We ran r2SCAN+rVV10 on PdCrSe3 (P3) and found that its volume is 20.3 Å³ per atom. We ran r2SCAN+rVV10 on Al2TiS4 (Pmmn, no. 59) and found that its volume is 18.0 Å³ per atom. We ran r2SCAN+rVV10 on Sc2Si5Sb3 (Cmcm, no. 63) (spin-restricted) and found that its volume is 25.1 Å³ per atom. We ran DFT (r2SCAN) on Sr2IrSiSe6 (P21, no. 4) and found that its volume is 27.4 Å³ per atom. When Sr4Fe6O12Te (I-43m, no. 217) is calculated with DFT (r2SCAN), the volume is 19.7 Å³ per atom. When Mg3MnScN4 (P21/m, no. 11) is calculated with DFT (r2SCAN), the volume is 12.2 Å³ per atom. When Ca3Fe2B4C4P2 (Ccce, no. 68) is calculated with DFT (r2SCAN), the volume is 12.5 Å³ per atom. When Zn3Sb2P4 (P21, no. 4) is calculated with r2SCAN+rVV10, the volume is 23.2 Å³ per atom.